Computed values

- rutile TiO2 (P42/mnm), Al on Ti's site next to a vacancy of O, charge +2, spin 1/2, about C1 symmetry, nucleus: Ti with 6 O at 1.80 to 2.20 Å, 2.2 Å from the atom with the most spin: DFT-HSE06 isotropic part of the ⁴⁷Ti hyperfine tensor 2.38 MHz, ⁴⁷Ti anisotropic hyperfine coupling b (A∥ = a + 2b) 0.17 MHz, CQ(⁴⁷Ti) 21.0 MHz, asymmetry parameter of the electric-field-gradient (EFG) tensor 0.87, net spin within the atom's Voronoi cell -0.012 electrons, net s-electron spin within the atom's projector augmented-wave sphere -0.001 electrons